DFT results

MgCdZn4S6 (space group P3m1), neutral Mg-on-Zn antisite (site 3 of 4), 36-atom cell, from the pure elements; r²SCAN; formation energy -1.33 eV
MgLa₂Ni₄Ge₃ (space group P4̄m2), neutral missing La atom (v_La), pure-element reservoirs, 30-atom supercell; PBEsol; formation energy 4.25 eV
BaZrIr (space group P4/nmm), neutral Ba vacancy, 24-atom cell, from the pure elements; PET-OMAD-S (machine-learned potential); formation energy 1.62 eV
Heusler HfCo₂Ga, neutral Co on the Hf site (Co_Hf), pure-element reservoirs, 32-atom supercell; r²SCAN+rVV10; formation energy 1.62 eV